DFT results

Within r²SCAN+rVV10, C$_{6}$H$_{6}$NNaO$_{3}$S [P2$_{1}$/c] is found to have a ΔH$_{f}$ of -0.52 eV per atom.
K2SeS2 [Cmc21] was studied in r²SCAN+rVV10, where its hole eff. mass (c direction) equals 2.0 mₑ, its hole effective mass along the b axis equals 3.0 mₑ and its hole effective mass along the a axis equals 3.8 mₑ.